When Au₄Ca₃Sn₂ (space group C2/m) is calculated with r2SCAN meta-GGA, the electrons per atom (filled shells, Au 5d) is 9.7, the band centre from the Fermi level (filled shells, Au 5d) is -4.70 eV, the electrons per atom (filled shells, Sn 5s) is 1.7, the band centre from the Fermi level (filled shells, Sn 5s) is -7.44 eV, the electrons per atom (filled shells, Sn 5p) is 3.5 and the band centre from the Fermi level (filled shells, Sn 5p) is -2.70 eV.
When Li2SnN2 (space group P-3m1) is calculated with r2SCAN meta-GGA, the electrons per atom (filled shells, Sn 5s) is 1.0, the band centre from the valence band top (filled shells, Sn 5s) is -7.41 eV, the electrons per atom (filled shells, Sn 5p) is 1.2, the band centre from the valence band top (filled shells, Sn 5p) is -3.25 eV, the electrons per atom (filled shells, N 2p) is 4.5 and the band centre from the valence band top (filled shells, N 2p) is -1.97 eV.